Simulation summary

Si2H6* + Cl* → SiH3SiH2* + HCl* on Rh(111) (4.0 Cl/nm² precoverage), 1.01 nm² cell by harmonic transition-state theory on r²SCAN+rVV10//rev-vdW-DF2 (remark: the same calculation in rev-vdW-DF2 missed its lab check on clean surfaces' barriers; it may split as it lands; the path may rise further; only an estimate, as no saddle converged; the slab's lower magnetic state isn't used; further bonds break past the saddle) -> log10 k_fwd (s⁻¹ per site, unit coverages) at 200 °C 12.3, log10 k_fwd (s⁻¹ per site, unit coverages) at 300 °C 12.2, log10 k_fwd (s⁻¹ per site, unit coverages) at 400 °C 12.2
elementary step *SiCl2N(C(CH3)(NCH(CH3)2))(CH(CH3)2) → *iPr-amd + *SiCl2 on NiSi(111) (Ni/Si-terminated), iPr-amd: N,N'-diisopropylacetamidinate by rev-vdW-DF2 -> length of the breaking N-Si bond in the transition state 2.40 Å, magnitude of the imaginary frequency at the transition state in the rigid-slab approximation 157 cm^-1, q_Bader(ads) at the TS -0.63 e, zero-point vibrational energy correction to the forward reaction barrier -0.02 eV
gaseous SiMe3Et, name: ethyltrimethylsilane by ωB97M-V//ωB97X-D3(BJ) -> ΔE_relax (cation, neutral geometry → cation geometry) -1.05 eV
gas-phase dissociation SiHMe2Cl⁺ → SiHMeCl⁺ + CH3 by ωB97M-V//ωB97X-D3(BJ) (remark: not checked against measurements) -> fragmentation energy at 0 K 1.02 eV
Ni substituting for Si at the Σ11 (113)[1-10] symmetric tilt grain boundary in fluorite CoSi2, one solute atom per 0.94 nm² by GGA-PBEsol (remark: not checked against measurements) -> min E_seg vs. substitutional solute in bulk CoSi2 (E_seg < 0: segregation favored) -1.42 eV
fluorine incorporated in place of oxygen in an amorphous oxide of In, Ga and Zn in the atomic ratio 3:2:1, charge -1, as a fluoride ion, with two electrons trapped near it, with F bonded to Ga at 1.94 Å, In at 2.33 Å, In at 2.52 Å by r²SCAN (remark: a learned potential made the glass) -> maximum harmonic wavenumber ν̃_max of the defect atoms, host held fixed 391 cm^-1, Bader charge of that F -0.81 e
W substituting for Si at the coincidence interface of tetragonal WSi2(110) with N-terminated TiN(111), one antisite atom per 0.71 nm², matched at 4:9 surface cells, rotated by 0.2°, TiN strained by 1.2% and 0.4% by GGA-PBEsol (remark: the same calculation in r2SCAN missed its lab check; an idealized interface, with no sites tried inside the TiN) -> work-of-separation change per antisite atom, Rice–Wang, TiN fracture surface (embrittling if negative) 0.64 eV
amorphous Al2O3 with 7.2×10¹⁴ OH/cm², 1-hexyne adsorbed, 1.11 nm² cell by transition-state theory on HSE06-D3(BJ)//r²SCAN+rVV10 (remark: not checked against measurements; includes a surface proton's move; one patch of a glass that a learned potential made; the slab has a lower form) -> Arrhenius desorption activation energy of the intact molecule at 250 °C 0.85 eV, base-10 logarithm of the rate constant for desorption of the intact molecule in s⁻¹ at 150 °C 7.0, base-10 logarithm of the rate constant for desorption of the intact molecule in s⁻¹ at 250 °C 8.9, base-10 logarithm of the rate constant for desorption of the intact molecule in s⁻¹ at 350 °C 10.2, base-10 logarithm of the rate constant for desorption of the intact molecule in s⁻¹ at 450 °C 11.1
amorphous sp² network of BN, reaction B-N + H2 → B-H + H-N of one molecule with one B-N bond, at one 1.48 Å bond picked for a low transition state, with the attacked B bonded to 3 N, and the leaving N to 3 B at angles of 102° and 143° to the bond, before the molecule comes by r²SCAN+rVV10 (remark: the glass is a bond-switching model) -> net atomic charge on the attacked B (Bader) 2.28 e, Bader charge on the leaving N atom -2.26 e
the gas-phase reaction SiMe3(NCO) → SiMe3 + NCO by CCSD(T)//PBE0-D3(BJ) (remark: not checked against measurements) -> enthalpy of bond dissociation at 298 K 518.4 kJ mol⁻¹
interstitial Al in amorphous SiBCN containing 8% H, charge +1, Fermi level at mid-gap, mean over cells' lowest sites by PBEsol on r²SCAN geometries (remark: not checked against measurements; the glass is a bond-switching model; the guest binds to a flaw of the glass in some cells; the glass settled further in some cells; this method may prefer other sites) -> E_sol vs. bulk Al -2.05 eV, solution energy referenced to the isolated Al atom -5.86 eV
aqueous cleavage of the Ga-O bond of Ga(OH)2(H2O)-OSn(OH)3 (a cluster model of an oxide of In, Ga, Zn or Sn, such as IGZO or ITO) by HF2⁻, 3 further explicit waters, etchant at 1 mol/L, a path on which the metal first binds the new group by LC-ωPBE-D3(BJ)/SMD//B3LYP-D4 (remark: this method missed its lab check; the change with temperature is unreliable; the metal has fewer neighbors than in many solids, so may react far more easily than its film; the metal may hold too few waters; ωB97M-V's barriers on metals are below measured ones; forms with a further bridge, which can be much lower, were left out) -> log10 of the reaction rate per bond in 1/s from the Eyring equation at 80 °C with 1 M etchant 9.9
vacuum-separated HfO2 (001) slab containing 6 cation planes and constructed from the non-centrosymmetric orthorhombic structure (space group Pca2_1), polar axis c, 1×2 cell, with 2 × (OH⁻ added on the positive face and H⁺ added on the negative face), doped with 1 Mg for Hf and 1 O vacancy per 52 Å² cell, dopants in the outermost cation layer at the polarization's positive face by r²SCAN+rVV10 (remark: not checked against measurements; sensitive to the arrangement of H) -> change in vacuum-level discontinuity on dopant incorporation (surface with positive polarization charge minus surface with negative polarization charge) -0.24 eV
AlEt3 adsorbed on Ru(0001), with a full layer of H in fcc hollows, coverage 0.99 per nm², intact by r²SCAN+rVV10 -> sum of the net atomic Bader charges over the adsorbate -0.01 e, adsorption-induced work function change -0.03 eV
amorphous SiO2 with 4.1×10¹⁴ OH/cm², reaction PhPO3H2 → C6H6O3P* + H* (by O-H scission, opening one of the surface's Si-O bonds; PhPO3H2 = phenylphosphonic acid), 1.45 nm² cell by rev-vdW-DF2//r²SCAN+rVV10 (remark: not checked against measurements; one patch of a glass that a learned potential made; the slab has a lower form) -> adsorbed-product state energy with respect to the isolated reactants (with annealing of the surface) -1.11 eV
HfSiO4 [I41/amd], Ge on Hf's site, in its lowest form at each charge by DD-r²SCAN (remark: not checked against measurements) -> (0/2−) charge transition level above the VBM 4.97 eV, ∂(ε(0/-2) − E_VBM)/∂P 63 meV/GPa, pressure coefficient of the (0/-2) transition level relative to the conduction band, as depth below the CBM -39 meV/GPa